DFT results

r2SCAN+rVV10 predicts that C13H11NO3S (P-1) has a distance to the next valence band of 0.01 eV.

r2SCAN+rVV10 predicts that C10H8CdCl4N2 (P21/c) has a distance to the next valence band of 0.00 eV.

r2SCAN+rVV10 gives Cs6OCl4 (R-3c) a distance to the next valence band of 0.00 eV.

r2SCAN+rVV10 predicts that C10H10OS (P-1) has a distance to the next valence band of 0.00 eV.

r2SCAN meta-GGA gives Sr3P14 (P21/c) a distance to the next valence band of 0.00 eV.

r2SCAN meta-GGA gives Bi4Ti3O12 (Cc) a distance to the next valence band of 0.00 eV.

r2SCAN+rVV10 gives PmH2Br (P-3m1) a distance to the next valence band of 1.55 eV.

r2SCAN meta-GGA predicts that Ba2AlO3F (P4/nmm) has a distance to the next valence band of 0.00 eV.

r2SCAN meta-GGA gives CuAlSnS4 (Imma) a distance to the next valence band of 0.00 eV.

r2SCAN+rVV10 gives C17H9F4N (P-1) a distance to the next valence band of 0.26 eV.

r2SCAN meta-GGA predicts that SmPS4 (I41/acd) has a distance to the next valence band of 0.00 eV.

r2SCAN meta-GGA predicts that ilmenite sodium bismuthate (R-3) has a distance to the next valence band of 0.00 eV.

r2SCAN meta-GGA predicts that Sr2ZnMoN4 (Pmmn) has a distance to the next valence band of 0.00 eV.

r2SCAN meta-GGA predicts that Li2Cu2HfS4 (C2/m) has a distance to the next valence band of 0.16 eV.

r2SCAN+rVV10 gives Rb2AgBr3 (Pnma) a distance to the next valence band of 0.00 eV.

r2SCAN meta-GGA gives K2(ClF4)(HF2) (P-1) a distance to the next valence band of 0.51 eV.